diamond cubic Si [Fd-3m], As on Si's site next to interstitial N, charge +1, spin 1/2, about C1 symmetry, nucleus: Si with 1 N at 1.74 Å, 2 Si at 2.33 to 2.46 Å and 1 As at 2.40 Å, 2.98 Å from the atom with the most spin by HSE (remark: this charge is never the stable one) => Voronoi spin population of the atom 0.016 electrons, spin-up minus spin-down s occupation in the atom's PAW sphere 0.008 electrons, p-orbital spin population in the atom's PAW sphere 0.004 electrons, atomic d spin population ρ_d (PAW sphere) 0.001 electrons
4H-SiC [P63mc], Ni on Si's site, 4H polytype, charge 0, spin 1, on the hexagonal site of Si, about Cs symmetry, nucleus: Ni with 4 C at 1.95 to 1.97 Å, part of the defect and with the most spin by PBEsol on HSE06 geometries => Voronoi spin population of the atom 0.890 electrons
baddeleyite-type HfO2, C dopant on an O site (C_O), charge +1, spin 1/2, on the O site with 3 Hf at a mean 2.08 Å, about C1 symmetry, nucleus: Hf with 7 O at 2.04 to 2.24 Å, 3.14 Å from the atom with the most spin by DD-PBE0 on HSE06 geometries => Voronoi spin population of the atom 0.010 electrons
β-Si3N4 [P63/m], interstitial Fe, charge +2, spin 2, about Ci symmetry, nucleus: Si with 4 N at 1.72 to 1.78 Å, 3.47 Å from the atom with the most spin, mean of 2 alike, the highest in isotropic coupling's size of 3 such by PBEsol on HSE06 geometries => Voronoi spin population of the atom 0.002 electrons
low quartz (SiO2), As-F pair (As_Si–F_i), charge -1, spin 1/2, about C1 symmetry, nucleus: Si with 4 O at 1.60 to 1.63 Å, 3.07 Å from the atom with the most spin by DD-PBE0 on HSE06 geometries (remark: this charge is never the stable one) => Voronoi spin population of the atom 0.005 electrons
zinc-blende SiGe [F-43m], P on Ge's site next to a vacancy of Si, an ordered alloy, charge 0, spin 1/2, about Cs symmetry, nucleus: Si with 4 Ge at 2.39 to 2.41 Å, 2.4 Å from the atom with the most spin, mean of 2 alike by r2SCAN on HSE06 geometries => Voronoi spin population of the atom 0.041 electrons